crystal  case  functional  Sn-N distance (bond to the leaving group) [Å]  magnitude of the imaginary frequency [cm-1]  Sn-O distance (forming bond) [Å]  angle between the forming bond and the bond to the leaving group [degrees]
first transition state in the aqueous cleavage of the Sn-N bond of SnF3-NHSn(OH)3 (a cluster model of the oxidised surface of a nitride of Sn) by H2O2 (keeping its O-O bond)  3 further explicit waters, etchant at 1 mol/L, a path on which the metal first binds the new group; at this point: Sn-O forms  B3LYP-D4/C-PCM  2.105  63  2.950  72